ZrTiN2 [R-3m], neutral Ti vacancy, 28-atom cell, from the pure elements / r2SCAN meta-GGA (remark: doubtful) / formation energy: 2.8 eV
HfGeSi4N8 [I-4], neutral H interstitial, 28-atom cell, from the pure elements / DFT (PBEsol) / formation energy: 1.1 eV
Zr4TiC5 [C2/m], neutral C vacancy (next to 1 Ti and 5 Zr), 30-atom cell, from the pure elements / DFT (PBEsol) / formation energy: 1.0 eV
SnGeSi [P3m1], neutral O(i) defect, 24-atom supercell, referenced to the pure elements / DFT-LDA (remark: doubtful: it includes the strain energy of another functional's geometry) / formation energy: -2.5 eV
AlGaN2 [P3m1], neutral Al vacancy (site 2 of 2), 32-atom cell, from the pure elements / PW91 (remark: doubtful: it includes the strain energy of another functional's geometry) / formation energy: 9.2 eV
trigonal elemental selenium, neutral Li(i) defect, +3% biaxial (0001) strain, 27-atom supercell, elemental reference states / DFT-LDA (remark: doubtful: it includes the strain energy of another functional's geometry) / formation energy: -1.1 eV
In2EuAs2 [P63/mmc], neutral In(i) defect, 30-atom supercell, referenced to the pure elements / DFT (PBEsol) / formation energy: 1.6 eV
TlMo3Te3 [P63/m], neutral C(i) defect, 28-atom supercell, referenced to the pure elements / DFT-LDA (remark: doubtful: it includes the strain energy of another functional's geometry) / formation energy: 2.1 eV